{"formula": "rhombohedral LiNbO3", "sg": "R3c, #161", "case": "substitutional Ru on the Nb site (Ru(Nb))", "xc": "r2SCAN with HSE06 band edges", "remark": "less sure for a partly filled d or f shell; the host's gap is unsure", "(1+/0) CTL above the VBM [eV]": 1.72, "(1+/0) CTL below the CBM [eV]": 3.31, "(0/1-) CTL above the VBM [eV]": 3.19, "(0/1-) CTL below the CBM [eV]": 1.84, "(1-/2-) CTL above the VBM [eV]": 3.54, "(1-/2-) CTL below the CBM [eV]": 1.49}